We ran PBEsol on Y4Ti4Pb3Ge (I4mm) and found that its average volume per atom is 23.1 A^3/atom.
We ran r2SCAN+rVV10 on D019 Ti3Sn (P63/mmc) and found that its density of states N(E) averaged over approximately EF ± 0.2 eV is 1.015 states/eV per atom.
When Sb2Se5 (C2/c) is calculated with r2SCAN, the density of states N(E) averaged over approximately EF ± 0.4 eV is 0.379 states/eV per atom.
When Ga2Se2Te (Immm) is calculated with WC (remark: doubtful), the density of states N(E) averaged over approximately EF ± 0.2 eV is 0.430 states/eV per atom.
We ran PBEsol on stannite Cu2HgSiTe4 (+3% biaxial strain in the (110) plane, other dimensions held) and found that its computed energy band gap is 0.00 eV.
When hexagonal GeO2 (+2.25% shear strain between [1-100] and [11-20]) is calculated with GW (G0W0@r2SCAN), the computed energy band gap is 6.50 eV. As measured, unstrained GeO2 (hexagonal, quartz type, P3121) has a band gap of 6.6 eV.
When IrSi2 (Pnnm) is calculated with HSE06, the average volume per atom is 15.3 A^3/atom.
When Nb3SnS8 (P-3m1) is calculated with optPBE-vdW (remark: doubtful: the cell and its end members may not have kept one structure), the ΔH_mix relative to SnS2 (P-3m1) and NbS2 (P-3m1) is 60.34 meV atom⁻¹.
We ran WC on Sr2CN2F2 (P-3m1) (+1% uniaxial strain along [1-100], other dimensions held) and found that its E(ε) − E(0) is 0.443 meV atom⁻¹ and its tension-positive uniaxial stress is 0.955 GPa.
When Ta2Ru3C2N3 (P3m1) is calculated with PBEsol+DMFT, the largest persistent d-electron local moment in the paramagnet is 0.160 μ_B, the largest equal-time local magnetic moment of any d shell is 1.591 μ_B and the mass enhancement factor is 1.157.
When NaLiSrSiO4 (I-4) (-3% biaxial strain in the (001) plane) is calculated with B1WC, the computed energy band gap is 6.24 eV.
We ran r2SCAN on Mg2SSe (P3m1) and found that its average volume per atom is 24.3 A^3/atom.
We ran PBEsol on Y6Si3Te2S (C2/m) and found that its density of states N(E) averaged over approximately EF ± 0.4 eV is 0.312 states/eV per atom, its isotropic shear modulus μ (Hill approximation) is 41.12 GPa, its E_VRH is 104.3 GPa, its highest zone-center phonon frequency of the computed cell is 280.5 1/cm, its ΔH_mix relative to Y2SiTe (P4/mmm) and Y2SiS (P4/mmm) is 3.149 meV atom⁻¹ and its Poisson's ratio (Voigt–Reuss–Hill average) is 0.269.
When Li6NCl3 (P-3m1) is calculated with PBEsol+D3(BJ), the formation energy per atom is -1.39 eV per atom.
When RhAl (P4/mmm) (on the lattice of AgAl) is calculated with HSE03, the computed energy band gap is 0.00 eV.
We ran r2SCAN on CsCdTlCl6 (P312) (-0.75% biaxial strain in the (0001) plane) and found that its static εr is 6.8.
We ran LAK on Si (Ia-3) (+1% biaxial strain in the (111) plane) and found that its E(ε) − E(0) is 2.424 meV atom⁻¹ and its mean in-plane normal stress in the tension-positive convention is 2.131 GPa.
When Li3PSe4 (I-42m) is calculated with LDA+U, the hole effective mass (harmonic mean over directions) is 0.868 m₀, the isotropic shear modulus μ (Hill approximation) is 9.07 GPa, the E_VRH is 24.88 GPa, the elastic constant C11 is 44.16 GPa and the elastic constant C12 is 26.70 GPa.
When KGaSn (P63/mmc) is calculated with BEEF-vdW, the formation energy per atom is -0.23 eV per atom.
When TiTaGe (P4/nmm) is calculated with AM05, the density of states N(E) averaged over approximately EF ± 0.4 eV is 0.628 states/eV per atom.
When AgGaSe2 (P-4m2) is calculated with HSE12, the computed minimum direct energy gap is 1.264 eV. When AgGaSe2 (chalcopyrite, I-42d) is measured, the band gap is 1.8 eV (298 K, direct).
When PbB2Se2S2 (C2) is calculated with LDA, the formation energy per atom is -0.39 eV per atom.
We ran optB88-vdW on Ti8Fe2ZnCd (I4/mmm) (+1.5% uniaxial strain along [001], other dimensions held) and found that its computed energy band gap is 0.00 eV.
When HgIn4As4S (R3m) is calculated with r2SCAN (remark: without LO-TO splitting), the highest optical phonon frequency at Γ is 307 1/cm.